DFT results

[PBEsol ΔSCF on r2SCAN geometries] 4H-SiC, B–F defect pair (B_Si–F_C), 4H polytype, charge +2, on the Si site with 4 C at 1.88 to 1.89 Å and the C site with 4 Si at 1.88 to 1.90 Å, atom: C with 1 B at 1.63 Å and 3 Si at 1.91 to 1.92 Å, 1.6 Å from the defect (remark: such values missed their lab check): C 1s XPS chemical shift vs. the equivalent site in the defect-free crystal = 0.84 eV, C 1s core-level binding energy shift relative to the average over C sites in the perfect crystal = 0.81 eV
[PBEsol ΔSCF on r2SCAN+rVV10 geometries] bare (110) face of RuAl, C atom (bonded to 3 H and N; one of 2 alike) of intact adsorbed SiMe3(NMe2), coverage 1.00 × 10¹⁴ cm⁻² (remark: not checked against measurements): C 1s core-level shift vs. C bound to 3 H and N in gas-phase DMATMS after adding the work function of the adsorbate-free surface = -0.72 eV
[r2SCAN ΔSCF on r2SCAN+rVV10 geometries] clean (110) surface of molybdenum, C atom (bonded to O and 2 C, and to Mo of the surface) of intact adsorbed acetylacetone (enol), coverage 0.89 × 10¹⁴ cm⁻² (remark: not checked against measurements): core-level C 1s binding-energy shift (relative to C bonded to O and 2 C in gaseous Hacac, 1.25, 1.43 and 1.50 Å from its heavy neighbours, after adding the adsorbate-free surface's work function) = -2.30 eV, initial-state part of the C 1s shift (relative to C bonded to O and 2 C in gaseous Hacac, 1.25, 1.43 and 1.50 Å from its heavy neighbours, after adding the adsorbate-free surface's work function) = 1.05 eV, final-state (screening) part of the C 1s shift (relative to C bonded to O and 2 C in gaseous Hacac, 1.25, 1.43 and 1.50 Å from its heavy neighbours, after adding the adsorbate-free surface's work function) = -3.35 eV
[r2SCAN ΔSCF on r2SCAN+rVV10 geometries] Ru(0001) with one hcp-bound O atom per four top-layer Ru atoms (2×2 periodicity), C atom (bonded to 3 H and Al, and to Ru of the surface) of intact adsorbed AlMe3, coverage 0.99 × 10¹⁴ cm⁻² (remark: not checked against measurements; partly dissociated, with a bond stretched by over 18%; at best metastable, as a reacted form is lower): shift in C 1s binding energy from that of C bonded to 3 H and Al in gaseous trimethylaluminum (TMA), after adding the surface's pre-adsorption work function = -0.75 eV, initial-state part of the C 1s shift (relative to C bonded to 3 H and Al in gaseous AlMe3, after adding the adsorbate-free surface's work function) = 2.18 eV, final-state (screening) part of the C 1s shift (relative to C bonded to 3 H and Al in gaseous AlMe3, after adding the adsorbate-free surface's work function) = -2.93 eV